DFT results

Compound & Space group & Case & Functional & Remark & Result \\
\hline
monoclinic Ag₂S₅Sr₂U & C2/m, monoclinic & - & HSE06 hybrid DFT & - & highest spin magnetic moment among all atomic sites 2.062 μ_B \\
monoclinic HfSe₃ & P2₁/m, monoclinic & magnesium incorporated on the hafnium sublattice, 1 of 8 replaced & MACE-MPA-0 (machine-learned potential) & doubtful: it includes the strain energy of another functional's geometry & energy of substitution 2.5 eV \\
monoclinic AsLa₂PPdPt & Cm, monoclinic & - & DFT (PBEsol) & - & enthalpy of formation -1.3 eV atom⁻¹ \\
Ca2Zn2SiGe & P-6m2 & neutral Ca vacancy, 24-atom cell & rMS-RPBEl & - & electronic DOS in a window of about ±0.4 eV centered on the Fermi energy 0.384 states/eV per atom \\
tetragonal MoRh₂Zr₃ & P4/mmm, tetragonal & niobium incorporated on the zirconium sublattice (14-fold site), 1 of 12 replaced & r²SCAN-L & - & electronic DOS in a window of about ±0.4 eV centered on the Fermi energy 0.689 states/eV per atom \\
Sc2GeS & R-3m & (10-10) surface, 6.4 Å film & HISS+SOC & - & electron work function 3.8 eV \\
monoclinic MoPt₂S₅Te & Cm, monoclinic & - & r2SCAN meta-GGA & doubtful: it includes the strain energy of another functional's geometry & enthalpy of formation -0.4 eV atom⁻¹ \\
SrS2 & C2/c & (010) surface, 11.2 Å film & r²SCAN+rVV10 & - & CBM depth below vacuum 2.9 eV \\
tetragonal Al₈CoHf₂ & P4/mmm, tetragonal & neutral aluminum vacancy (site 2 of 3), 33-atom host supercell, chemical potentials taken from the elemental phases & DFT (PBEsol) & - & defect formation enthalpy ΔH_f 1.5 eV \\
hexagonal La₃NiPt₂Zn₃ & P6̄2m, hexagonal & neutral platinum on the zinc site, 27-atom host supercell, chemical potentials taken from the elemental phases & r2SCAN meta-GGA & - & defect formation enthalpy ΔH_f -1.0 eV \\
In4Ga3AlSe8 & P-42m & neutral Se vacancy (next to 2 Ga), 32-atom cell & DFT-LDA & - & electronic DOS in a window of about ±0.4 eV centered on the Fermi energy 0.170 states/eV per atom \\
monoclinic ordered Sc₂S₂.₅Se₀.₅ & C2/m, monoclinic & - & DFT (PBEsol) & - & B_0 53 GPa \\